Hf4NiAl in I422; PBEsol; formation enthalpy: -0.26 eV per atom